triclinic Ta₂O₅(CO₂) [P1, no. 1]; r2SCAN+rVV10; cell volume per atom 13.6 Å^3/atom
orthorhombic CuSi₂P₃ [Imm2, no. 44], no spin; DFT-r2SCAN; cell volume per atom 17.8 Å^3/atom
monoclinic Bi₂FeMoO₇ [Cc, no. 9]; r2SCAN+rVV10; cell volume per atom 13.2 Å^3/atom
orthorhombic Y₇B₁₀ [Immm, no. 71], no spin; DFT-r2SCAN; cell volume per atom 15.1 Å^3/atom
orthorhombic GaRhSb₂O₈ [Imm2, no. 44]; r2SCANh; cell volume per atom 10.8 Å^3/atom
triclinic Fe₄SnSe₃S₂ [P1, no. 1]; r2SCAN+rVV10; cell volume per atom 22.2 Å^3/atom
cubic Ca₆BiO₈ [Fm3̄m, no. 225]; DFT-r2SCAN; cell volume per atom 14.9 Å^3/atom
CaZnSnN2 [P21/c]; DFT-r2SCAN; cell volume per atom 14.7 Å^3/atom
RhZrTe4 [P2/c]; r2SCAN+rVV10; cell volume per atom 27.6 Å^3/atom
tetragonal VCr₂Cu [P4/nmm, no. 129]; DFT-r2SCAN; cell volume per atom 12.8 Å^3/atom
HfPtGe [Pnma]; DFT-r2SCAN; cell volume per atom 16.8 Å^3/atom
AlC3N5 [P212121]; r2SCAN+rVV10; cell volume per atom 9.5 Å^3/atom
Ag4(S2O7)(SO4) [P1]; r2SCAN+rVV10; cell volume per atom 13.3 Å^3/atom
monoclinic niobium monoselenide [P2₁/m, no. 11]; r2SCAN+rVV10; cell volume per atom 20.9 Å^3/atom
PbGeAs2 [I-42d]; r2SCAN+rVV10; cell volume per atom 25.8 Å^3/atom
trigonal Y₅N₄ [P3̄m1, no. 164]; DFT-r2SCAN; cell volume per atom 16.6 Å^3/atom
tetragonal BaAuInO₄ [P4̄, no. 81]; DFT-r2SCAN; cell volume per atom 16.0 Å^3/atom
Co3Zn3Ge4 [Im-3m]; DFT-r2SCAN; cell volume per atom 14.4 Å^3/atom
rhombohedral CaLuAgTe₃ [R3m, no. 160]; r2SCAN+rVV10; cell volume per atom 30.9 Å^3/atom
triclinic La₃AuO₆ [P1̄, no. 2], no spin; DFT-r2SCAN; cell volume per atom 17.1 Å^3/atom
rhombohedral Mg₂Al₂O₅ [R3̄m, no. 166]; DFT-r2SCAN; cell volume per atom 10.6 Å^3/atom
trigonal InGaSe [P3̄m1, no. 164]; r2SCAN+rVV10; cell volume per atom 28.1 Å^3/atom
YNiSi [P-6m2]; DFT-r2SCAN; cell volume per atom 18.2 Å^3/atom
trigonal Cd₄Zn₁₁Co₂SnS₁₈ [P3m1, no. 156]; DFT-r2SCAN; cell volume per atom 21.0 Å^3/atom